DFT results

RPBE predicts that Al at a Σ = 13 (510)[001] symmetric tilt GB in face-centred cubic Cu (one solute atom per 0.98 nm²) (remark: the same calculation in r2SCAN missed its lab check) has a segregation energy at the preferred site with respect to the substitutional position in bulk Cu (negative = exothermic) of -0.08 eV.